Computed values

Calculations on a neutral Zr vacancy in Sc3ZrO (Pm-3m) (40-atom cell) with DFT (r2SCAN) yield a near-Fermi-level density of states (DOS, window half-width ≈ 0.4 eV) of 1.175 states/eV per atom.

With SCAN+rVV10, we obtain for a neutral Se-on-S antisite (site 2 of 3) in Pb$_{4}$S$_{3}$Se (P2/m, no. 10) (pure-element reservoirs, 32-atom supercell) (remark: doubtful: it includes the strain energy of another functional's geometry) a ΔE$_{f}$ of 0.11 eV.

Calculations on CaAg2O4 (I41/a) with DD-RSH-CAM yield a calculated maximum bandgap in the neighbourhood of the Fermi energy of 3.180 eV and a calculated energy gap between occupied and unoccupied states of 3.180 eV.

With DFT (r2SCAN), we obtain for Sn$_{4}$Ir$_{4}$Ti$_{4}$LiNa$_{3}$ (P$\bar{4}$3m, no. 215) a calculated bandgap energy of 1.13 eV.

With DFT (r2SCAN), we obtain for NiPdCo$_{2}$(11$\bar{2}$0) surface (P$\bar{6}$m2, no. 187) (7.7 Å thin film) a workfunction of 4.35 eV.

Calculations on Cu$_{9}$Ag(010) surface (C2/m, no. 12) (5.4 Å thin film) with HISS (remark: doubtful) yield a near-Fermi-level density of states (DOS, window half-width ≈ 0.2 eV) of 0.284 states/eV per atom.

With MS-B86bl, we obtain for the (11-20) surface of CdGaAsS (R3m) (8.1 Å film) an electron affinity of 3.63 eV.

With DFT-PBEsol, we obtain for a neutral vacancy on the Cu sublattice (next to 6 Cu and 6 Pt) in Cu$_{3}$Pt$_{2}$ (P4$_{2}$/m, no. 84) (40-atom simulation cell) a near-Fermi-level density of states (DOS, window half-width ≈ 0.4 eV) of 0.686 states/eV per atom.

Calculations on Ta substituting for Ti (next to 12 Ti) in Ti4Zn (I4/mmm) (1 in 20) with hybrid DFT (HSE06) yield a near-Fermi-level density of states (DOS, window half-width ≈ 0.4 eV) of 0.787 states/eV per atom.

Calculations on the (11-20) surface of Na4AgI5 (R-3m) (4.5 Å film) with r2SCAN-L yield an electron affinity of 2.27 eV.

Calculations on a neutral vacancy on the S sublattice (site 1 of 2) in TiP$_{2}$S$_{6}$ (R3, no. 146) (36-atom simulation cell) with rVV10 yield a calculated maximum bandgap in the neighbourhood of the Fermi energy of 0.999 eV and a calculated energy gap between occupied and unoccupied states of 0.999 eV.

With DFT (r2SCAN), we obtain for the (100) surface of HfRh2Al5 (I4/mmm) (6.1 Å film) a γ$_{surf}$ of 2.01 J m⁻².

With hybrid DFT (HSE06), we obtain for CuNi (I4$_{1}$/amd, no. 141) (remark: doubtful: it includes the strain energy of another functional's geometry) an enthalpy of formation of 0.16 eV atom⁻¹.

Calculations on RuWTi$_{2}$(110) surface (P4/mmm, no. 123) (6.5 Å thin film) with optB88-vdW yield a near-Fermi-level density of states (DOS, window half-width ≈ 0.2 eV) of 1.437 states/eV per atom.

With HISS, we obtain for PdTi$_{8}$Si$_{2}$Sb$_{4}$ (C2, no. 5) a near-Fermi-level density of states (DOS, window half-width ≈ 0.4 eV) of 0.557 states/eV per atom.

With PBEsol+DMFT, we obtain for a neutral vacancy on the O sublattice in TaTiSr$_{2}$O$_{6}$ (Fm$\bar{3}$m, no. 225) (30-atom simulation cell) a long-time d-shell moment in the paramagnet (maximum over sites) of 0.343 μ_B and a largest instantaneous d-shell magnetic moment of 1.349 μ_B.